DFT results

[rev-vdW-DF2] the reaction Hf(N(CH3)2)Cp(NH)* → HfCp(NH)* + N(CH3)2* on Hf/N-terminated HfN(100): Hf-N separation at the saddle point for the dissociating bond = 3.47 Å, imaginary frequency of the transition state (magnitude, rigid slab) = 154 cm^-1, net Bader charge of the adsorbate at the transition state = -0.96 e, ZPE correction to the forward barrier = -0.06 eV